First-principles data

Task: estimate the HSE result for Ti4CoAl3 (space group Cm) (+1% biaxial strain in the (001) plane).
Answer: volume 15.5 Å³/atom

Q: What does r²SCAN give for Pb$_2$ZnSTe$_2$ (space group I4/mmm) (under 4.5 GPa pressure)?
A: The volume is 27.8 Å³/atom.